At the transition-state theory on RPBE//r2SCAN+rVV10 level, the etch step (*O)4Si + H2O(g) → (*O)3Si(OH) + *OH (H2O breaking the Si-O back bond) on bare α-quartz SiO2(0001), closed by siloxane bridges (1.44 nm² cell) (remark: r2SCAN+rVV10 missed its lab check on barriers; a higher saddle may lie on the way) shows a log10 reaction rate (s⁻¹ per free site, from gas, 1 Torr, 25 °C) of -51.5, a log10 reaction rate (s⁻¹ per free site, from gas, 1 Torr, 250 °C) of -28.8 and a log10 reaction rate (s⁻¹ per free site, from gas, 1 Torr, 600 °C) of -16.7.
According to ωB97M-V/SMD//B3LYP-D4 with no outer waters, aqueous [ZrCl(OH)(H2O)6]²⁺ (dodecahedral, singlet) has a highest occupied MO energy of -10.751 eV, a lowest unoccupied MO energy (orbital may be spatially diffuse) of 0.313 eV, a continuum solvation free energy ΔG<sub>solv</sub> of -993.6 kJ mol⁻¹ and a total dipole moment (COM origin) of 17.23 D.
At the binary-encounter-Bethe (BEB) theory on Hartree-Fock orbitals with an ωB97M-V threshold level, gaseous Hf(NH2)2(NMe2)2 (name: diamidobis(dimethylamido)hafnium) (remark: not checked against measurements; Hartree-Fock's electronic state may differ from DFT's) shows a peak value of the total electron ionisation cross-section Q<sub>ion</sub> of 25.0 Å² and an electron energy at the ionization cross section maximum of 76 eV.
At the B3LYP-D4/C-PCM level, the first saddle point on the pathway for aqueous-phase Si–N cleavage by H<sub>3</sub>PO<sub>4</sub> in a Si(OH)<sub>3</sub>–NHSiH<sub>3</sub> cluster representing silicon nitride (3 further explicit waters, etchant at 1 mol/L, associative path; at this point: Si-O forms) shows an interatomic distance r(Si-N) for the bond to the departing group of 1.840 Å, a magnitude of the imaginary frequency ν‡ of 50 1/cm, a bond-forming Si–O distance of 2.851 Å and a forming bond–leaving group bond angle of 169 deg.